Calculated properties

| Crystal | Symmetry | Theory | Remark | Energy of formation [eV per atom] |
|---|---|---|---|---|
| LaBiAl2O6 | Imm2 | SevenNet-0+D3(BJ) (machine-learned potential) | - | -2.84 |
| Cr₃WSi₈ | No. 21 | HSE06 | - | -0.04 |
| Zr₂GaSi₂ | No. 15 | revTPSS | doubtful: it includes the strain energy of another functional's geometry | -0.82 |
| CaMgTi₂O₆ | No. 146 | HSE06 | - | -3.20 |
| Sr₂Bi₂O₇ | No. 74 | HSE06 | - | -1.67 |
| Sc₄As₃Te | No. 65 | MS-B86bl | - | -1.39 |
| Cd₂SnS₂Te | No. 156 | LDA | - | -0.44 |
| In₇As₆Sb | No. 160 | r²SCAN+D3(BJ)-ATM | doubtful: it includes the strain energy of another functional's geometry | -0.34 |
| CaCdOTe | P63mc | HSE06 | - | -1.51 |
| Ir₇Cd | No. 225 | PBEsol | - | 0.14 |
| Sr2P | I41/amd | GAM | - | -0.43 |
| LiMgHgSb | F-43m | LDA | - | -0.41 |
| A15 V₃Pt | No. 223 | mBEEF | - | -0.55 |
| kesterite Cu2ZnGeS4 | I-4 | PET-MAD-S 1.6 (machine-learned potential) | - | -0.59 |
| CuZnAl₄ | No. 141 | r²SCAN+rVV10 | - | -0.09 |
| La6MoSe12 | R-3 | r2SCAN | - | -1.81 |